First-principles data

Q: What does PET-OMAD-S (machine-learned potential) give for a neutral Cd-on-Zn antisite in ZnCd3Te4 [P-43m] (32-atom cell, from the pure elements)?
A: The formation energy is 0.02 eV.